Simulation summary

cubic Rb₂Te, CB electrons by r²SCAN with spin–orbit coupling => maximum power factor divided by relaxation time at 300 K 2.3 ×10¹⁰ W/(m K² s), maximum power factor divided by relaxation time at 600 K 6.4 ×10¹⁰ W/(m K² s), maximum power factor divided by relaxation time at 900 K 12 ×10¹⁰ W/(m K² s)